individual Mn adatom at the Ru(0001) B-step with triangular microfacets; PBEsol; closest Ru contact distance at the base of the step: 2.45 Å; qB at the foot of the step: 0.50 e; magnitude of the Hirshfeld spin moment at the step's foot: 3.72 μ_B